Crystal, Symmetry, Case, Theory, Remark, Result
NiAs-type AlAs, P63/mmc, "Cr substituting for Al, 1 in 18", HSE06, -, average DOS within approximately ±0.4 eV of the Fermi level 0.137 states/eV per atom; DOS spin polarization near E_F 5.19 %; M_tot per cell 2.864 μ_B; max. atomic spin moment m_s 3.262 μ_B
Zr10Ga6C, P-31m, "Ti substituting for Zr (site 3 of 3), 10% Ti", r2SCAN, -, average DOS within approximately ±0.4 eV of the Fermi level 0.754 states/eV per atom
MnPdP, P31m, "neutral phosphorus vacancy (9-fold site), 27 atoms per supercell", HSE06, -, average DOS within approximately ±0.4 eV of the Fermi level 0.325 states/eV per atom; DOS spin polarization near E_F 16.39 %; M_tot per cell 32.28 μ_B; max. atomic spin moment m_s 3.826 μ_B
IrCuAl2, Cmme, "Pb substituting for Ir, 25% Pb", HSE06, -, average DOS within approximately ±0.4 eV of the Fermi level 0.214 states/eV per atom
LaPtInGa₂, P4/nmm, -, HSEsol, -, average DOS within approximately ±0.4 eV of the Fermi level 0.359 states/eV per atom
HfNiCuIn, P3̄m1, "neutral copper on the nickel site, 32 atoms per supercell", r2SCAN+rVV10, -, average DOS within approximately ±0.4 eV of the Fermi level 0.463 states/eV per atom
SrRuP, P4/nmm, "neutral strontium vacancy, 24 atoms per supercell", PBEsol, -, average DOS within approximately ±0.4 eV of the Fermi level 0.557 states/eV per atom
W₂TiMoTe₈, P1, "neutral tungsten vacancy, 24 atoms per supercell", r2SCAN, -, average DOS within approximately ±0.4 eV of the Fermi level 0.636 states/eV per atom
SrBiAs, Cmcm, "neutral strontium vacancy, 30 atoms per supercell", PBEsol, doubtful, average DOS within approximately ±0.4 eV of the Fermi level 0.385 states/eV per atom
MgCu5, R32, "neutral Cu vacancy (next to 10 Cu and 2 Mg), 24-atom cell", HSE06, -, average DOS within approximately ±0.4 eV of the Fermi level 0.259 states/eV per atom
Pt₄Ni₃Al₂, C2/m, "neutral nickel vacancy (next to 4 Al and 8 Pt), 36 atoms per supercell", HSE06, -, average DOS within approximately ±0.4 eV of the Fermi level 0.331 states/eV per atom; DOS spin polarization near E_F -1.09 %; M_tot per cell 10.65 μ_B; max. atomic spin moment m_s 1.014 μ_B
CdSnS₂, P4/mmm, "neutral cadmium self-interstitial, 32 atoms per supercell", HSE06, -, average DOS within approximately ±0.4 eV of the Fermi level 0.174 states/eV per atom
LaZn₂Ga, Pmma, -, r2SCAN, -, average DOS within approximately ±0.4 eV of the Fermi level 0.379 states/eV per atom
Ni₂In₃, P3̄m1, "substitutional scandium on the nickel site, 5.56% Sc doping", BEEF-vdW, -, average DOS within approximately ±0.4 eV of the Fermi level 0.369 states/eV per atom
Ti₂WGe₂, P4/mbm, "neutral nitrogen interstitial, 30 atoms per supercell", r2SCAN, -, average DOS within approximately ±0.4 eV of the Fermi level 0.498 states/eV per atom
CuSn₂Sb₃, Cc, "substitutional lead on the tin site (site 2 of 2), 1-in-12 replacement", HSE06, -, average DOS within approximately ±0.4 eV of the Fermi level 0.067 states/eV per atom
Fe₁₂B₅Si, Immm, "neutral silicon on the iron site (14-fold site), 36 atoms per supercell", OFR2, "doubtful: the cells may differ in a second way, such as a distortion that only some of them made, so their differences needn't come from the stated change", average DOS within approximately ±0.4 eV of the Fermi level 0.731 states/eV per atom; DOS spin polarization near E_F -29.78 %; M_tot per cell 44.36 μ_B; max. atomic spin moment m_s 2.426 μ_B
CrMn₂Si, P4/mmm, "neutral manganese on the chromium site, 32 atoms per supercell", r2SCAN, doubtful, average DOS within approximately ±0.4 eV of the Fermi level 0.624 states/eV per atom; DOS spin polarization near E_F 55.99 %; M_tot per cell 1.712 μ_B; max. atomic spin moment m_s 2.709 μ_B
NiAuCu₂Zn₄, R3̄m, "neutral gold on the nickel site, 32 atoms per supercell", HSE06, -, average DOS within approximately ±0.4 eV of the Fermi level 0.222 states/eV per atom
Mo₃Ir, Pm3̄n, -, r2SCAN, -, average DOS within approximately ±0.4 eV of the Fermi level 1.050 states/eV per atom
Au6GeBi2, P-3, "Mg substituting for Bi, 1 in 6", PBEsol, -, average DOS within approximately ±0.4 eV of the Fermi level 0.337 states/eV per atom
hafnium disilicide, C2/c, -, HISS, -, average DOS within approximately ±0.4 eV of the Fermi level 0.204 states/eV per atom
Zr₂PdSi₂, P4/mbm, "neutral silicon self-interstitial, 40 atoms per supercell", optB88-vdW, -, average DOS within approximately ±0.4 eV of the Fermi level 0.378 states/eV per atom
Ca₂Pt₃AlSi₄, C222, -, r2SCAN, -, average DOS within approximately ±0.4 eV of the Fermi level 0.331 states/eV per atom